{"formula": "AlGa₂V₃Zn₆", "sg": "C2/m, #12", "xc": "hybrid DFT (HSE06)", "enthalpy of formation [eV atom⁻¹]": -0.17}
{"formula": "KLuRuH6", "sg": "F-43m", "xc": "DFT (r2SCAN)", "enthalpy of formation [eV atom⁻¹]": -0.45}
{"formula": "H₂HfSe", "sg": "R3m, #160", "xc": "hybrid DFT (HSE06)", "enthalpy of formation [eV atom⁻¹]": -0.88}
{"formula": "BiK₂Na", "sg": "F4̄3m, #216", "xc": "DFT (PBEsol)", "enthalpy of formation [eV atom⁻¹]": -0.38}